DFT-r2SCAN gives europium-151 Mössbauer spectra of rhombohedral TaEuBa2O6 in R-3 a δ<sub>IS</sub> (Eu, rel. to EuF<sub>3</sub>) of 2.7 mm/s.
DFT-r2SCAN gives the Mössbauer signal from 151Eu nuclei in EuIn<sub>2</sub> intermetallic in P6<sub>3</sub>/mmc a δ<sub>IS</sub> (Eu, rel. to EuF<sub>3</sub>) of -10.4 mm/s, a Eu quadrupole coupling constant of -1.31 mm/s, a main component V<sub>zz</sub> of the EFG tensor at Eu of -1.04 ×10²¹ V/m² and a Eu quadrupolar asymmetry parameter η<sub>Q</sub> of 0.00.
DFT-r2SCAN predicts that the Mössbauer signal from 151Eu nuclei in NaEuCoH<sub>6</sub> (sodium europium cobalt hydride) in F-43m has a δ<sub>IS</sub> (Eu, rel. to EuF<sub>3</sub>) of -10.2 mm/s and a Eu quadrupole coupling constant of 0.00 mm/s.
r2SCAN+rVV10 predicts that the 151Eu Mössbauer spectrum of SrEuI2F2 in P4mm has a δ<sub>IS</sub> (Eu, rel. to EuF<sub>3</sub>) of -14.3 mm/s, a Eu quadrupole coupling constant of 10.34 mm/s, a main component V<sub>zz</sub> of the EFG tensor at Eu of 8.23 ×10²¹ V/m² and a Eu quadrupolar asymmetry parameter η<sub>Q</sub> of 0.00.
DFT-r2SCAN gives the 151Eu Mössbauer spectrum of Sr2EuUO6 in P21/c a δ<sub>IS</sub> (Eu, rel. to EuF<sub>3</sub>) of -2.7 mm/s.
DFT-r2SCAN predicts that the Mössbauer signal from 151Eu nuclei in EuCuTeF in P4/nmm has a δ<sub>IS</sub> (Eu, rel. to EuF<sub>3</sub>) of -13.9 mm/s, a Eu quadrupole coupling constant of 6.84 mm/s, a main component V<sub>zz</sub> of the EFG tensor at Eu of 5.44 ×10²¹ V/m² and a Eu quadrupolar asymmetry parameter η<sub>Q</sub> of 0.00.
DFT-r2SCAN gives the Mössbauer signal from 151Eu nuclei in EuPd intermetallic in Cmcm a δ<sub>IS</sub> (Eu, rel. to EuF<sub>3</sub>) of -5.1 mm/s, a Eu quadrupole coupling constant of -2.52 mm/s, a main component V<sub>zz</sub> of the EFG tensor at Eu of -2.00 ×10²¹ V/m² and a Eu quadrupolar asymmetry parameter η<sub>Q</sub> of 0.56.
DFT-r2SCAN predicts that the Mössbauer signal from 151Eu nuclei in Rb<sub>2</sub>EuF<sub>6</sub> (rubidium europium fluoride) in P-3m1 has a δ<sub>IS</sub> (Eu, rel. to EuF<sub>3</sub>) of 10.5 mm/s.
DFT-r2SCAN gives the 151Eu Mössbauer spectrum of EuBi2O4I in P4/mmm a δ<sub>IS</sub> (Eu, rel. to EuF<sub>3</sub>) of 1.3 mm/s.
DFT-r2SCAN predicts that the Mössbauer signal from 151Eu nuclei in SrEuZn<sub>2</sub>O<sub>2</sub>S<sub>2</sub> in P3m1 has a δ<sub>IS</sub> (Eu, rel. to EuF<sub>3</sub>) of -11.1 mm/s, a Eu quadrupole coupling constant of 23.99 mm/s, a main component V<sub>zz</sub> of the EFG tensor at Eu of 19.1 ×10²¹ V/m² and a Eu quadrupolar asymmetry parameter η<sub>Q</sub> of 0.00.
r2SCAN+rVV10 predicts that the Mössbauer signal from 151Eu nuclei in EuAtCl in Pnma has a δ<sub>IS</sub> (Eu, rel. to EuF<sub>3</sub>) of -14.5 mm/s, a Eu quadrupole coupling constant of 4.01 mm/s, a main component V<sub>zz</sub> of the EFG tensor at Eu of 3.19 ×10²¹ V/m² and a Eu quadrupolar asymmetry parameter η<sub>Q</sub> of 0.52.
DFT-r2SCAN gives the Mössbauer signal from 151Eu nuclei in EuPd<sub>2</sub>P<sub>2</sub> (europium palladium phosphide) in I4/mmm a δ<sub>IS</sub> (Eu, rel. to EuF<sub>3</sub>) of -8.7 mm/s, a Eu quadrupole coupling constant of -2.81 mm/s, a main component V<sub>zz</sub> of the EFG tensor at Eu of -2.24 ×10²¹ V/m² and a Eu quadrupolar asymmetry parameter η<sub>Q</sub> of 0.19.
DFT-r2SCAN predicts that the Mössbauer signal from 151Eu nuclei in Eu<sub>2</sub>TeF<sub>2</sub> in I4/mmm has a δ<sub>IS</sub> (Eu, rel. to EuF<sub>3</sub>) of -13.6 mm/s, a Eu quadrupole coupling constant of 6.28 mm/s, a main component V<sub>zz</sub> of the EFG tensor at Eu of 5.00 ×10²¹ V/m² and a Eu quadrupolar asymmetry parameter η<sub>Q</sub> of 0.00.
DFT-r2SCAN gives the Mössbauer signal from 151Eu nuclei in EuAu<sub>2</sub>GaAl intermetallic in P4/nmm a δ<sub>IS</sub> (Eu, rel. to EuF<sub>3</sub>) of -9.5 mm/s, a Eu quadrupole coupling constant of 5.89 mm/s, a main component V<sub>zz</sub> of the EFG tensor at Eu of 4.69 ×10²¹ V/m² and a Eu quadrupolar asymmetry parameter η<sub>Q</sub> of 0.01.
DFT-r2SCAN gives the Mössbauer signal from 151Eu nuclei in EuNiIO<sub>6</sub> in P312 a δ<sub>IS</sub> (Eu, rel. to EuF<sub>3</sub>) of -1.8 mm/s.
DFT-r2SCAN predicts that the Mössbauer signal from 151Eu nuclei in LiEuTiO<sub>4</sub> (lithium europium titanium oxide) in Pbcm has a δ<sub>IS</sub> (Eu, rel. to EuF<sub>3</sub>) of 1.1 mm/s.